First-principles data

compound	space group	system	method	remark	result
Ga7AlTe3Se5	P3m1	-	DD-r2SCANH	-	theoretical largest gap near EF 1.609 eV; theoretical highest occupied to lowest unoccupied eigenvalue gap 1.609 eV
Hf2TiCrN4	I-4m2	neutral Cr vacancy, 32-atom cell, from the pure elements	DFT-HSE06	doubtful: it includes the strain energy of another functional's geometry	formation energy E_f -0.45 eV
HfTiC2	R3m	-	MACE-MPA-0 (machine-learned potential)	-	polycrystalline shear modulus in the Voigt-Reuss-Hill approximation 189.1 GPa; aggregate Young's modulus Y (VRH) 453.2 GPa; c11 494.0 GPa; c12 118.7 GPa; c13 134.0 GPa; c33 493.4 GPa
Cd5Zn2S6Se	R3m	neutral Cd vacancy (site 2 of 5), 42-atom cell	DFT (LDA)	doubtful: the moment doesn't fit the electron count, so bands are partly filled on this k-mesh	total spin moment ms of the cell 0.657 Bohr magnetons; largest on-site spin moment 0.147 Bohr magnetons
D019 Ti3Sn	P63/mmc	In substituting for Sn, 1 in 6	vdW-DF	-	electronic density of states near the Fermi level (within about 0.4 eV) 1.243 states/eV per atom
ZrPt7Si2	I4/mmm	(1 0 0) face, 4.0 Å film	DFT-r2SCAN	-	γ_surf 2.05 J m-2
VCo9Al2	P4/mmm	neutral Al vacancy, 48-atom cell, from the pure elements	SevenNet-l3i5 (machine-learned potential)	-	formation energy E_f 2.30 eV
BaAg3Sb2	C2/m	(1 1 0) face, 13.2 Å film	r2SCAN+SOC	doubtful: it includes the strain energy of another functional's geometry	γ_surf 0.59 J m-2